Computed values

Cs2Ge3Cl8 (space group C2/m) | r2SCAN+rVV10 | hole eff. mass (b direction) 2.1 mₑ | valence-band hole effective mass at an angle of 30° to the reciprocal axis c* 15 mₑ
BeSe (space group P4/nmm) | r2SCAN+rVV10 shifted to the HSE06 gap | photon energy at which the direct absorption coefficient reaches 1 μm⁻¹ 4.85 eV | calculated absorption onset energy minus bandgap 1.35 eV | photon energy at which the direct absorption coefficient reaches 10 μm⁻¹ 5.64 eV | direct absorption coefficient at 589 nm 0.00 per μm | η_max of an ideal 0.5 μm thick solar cell (direct transitions only) 0.1 %
tetragonal TiAg₂SiO₅ (space group P4/nmm) | r2SCAN with spin–orbit coupling | spin-orbit-induced spin splitting in the valence band 0.00 meV | k-linear spin-splitting coefficient of the valence band 0.00 eV Å | conduction-electron spin splitting 0.00 meV | conduction-band spin-splitting coefficient α 0.00 eV Å
cubic zirconium rhodium boride ZrRh₃B (space group Pm3̄m) | r²SCAN | cell volume per atom 14 Å³ per atom
cubic V-Cr-Mn-Ru compound VCrMnRu (space group F4̄3m) | r²SCAN | bulk modulus K 164 GPa
monoclinic C₂H₁₂Fe₂N₂O₁₀P₂ (space group P2₁/c) | r2SCAN+U+rVV10 | bulk modulus K 60 GPa
hexagonal Y-Pd-Tl compound YPdTl (space group P6̄2m) | r²SCAN | mean atoms-in-molecules (AIM) basin volume for Y 16.0 Å3 | mean atoms-in-molecules (AIM) basin volume for Pd 24.1 Å3 | mean atoms-in-molecules (AIM) basin volume for Tl 26.3 Å3
tetragonal Ca-In-Sn compound Ca₅In₂Sn (space group I4/mcm) | r²SCAN | free-carrier plasma frequency 2.14 eV | RMS Fermi velocity 3.09 ×10⁵ m/s | ρ0 × λ 37.3 ×10⁻¹⁶ Ω m² | ħω_p,min 1.96 eV | ωp,max 2.46 eV | best-axis ρλ 29.6 ×10⁻¹⁶ Ω m²
tetragonal V-Ru-Bi compound VRuBi (space group P4/nmm) | r2SCAN+rVV10 | mean atoms-in-molecules (AIM) basin volume for V 10.8 Å3 | mean atoms-in-molecules (AIM) basin volume for Ru 18.2 Å3 | mean atoms-in-molecules (AIM) basin volume for Bi 26.3 Å3
Pt3Au (space group R-3m) | r²SCAN | free-carrier plasma frequency 6.81 eV | RMS Fermi velocity 4.75 ×10⁵ m/s | ρ0 × λ 5.91 ×10⁻¹⁶ Ω m² | ħω_p,min 5.49 eV | ωp,max 7.38 eV | best-axis ρλ 4.91 ×10⁻¹⁶ Ω m²
triclinic UCs₂I₄Br₂ (space group P1̄) | r2SCAN+U | cesium 5p occupation number per atom 6.0 | centroid of the occupied Cs 5p PDOS (E_VBM = 0) -7.54 eV | uranium 6d occupation number per atom 2.4 | uranium 5f occupation number per atom 2.8 | centroid of the occupied U 5f PDOS (E_VBM = 0) -0.80 eV | iodine 5p occupation number per atom 5.4
BaLaAgTe2S (space group Cmcm) | r2SCAN+rVV10 | Pugh's ratio B/G 1.71 | longitudinal elastic wave velocity (vl) 3.64 km s⁻¹ | S-wave velocity VS 2.09 km s⁻¹ | mean sound velocity vm 2.32 km s⁻¹ | Debye temperature θD 220 K | κph,min 0.44 W m⁻¹ K⁻¹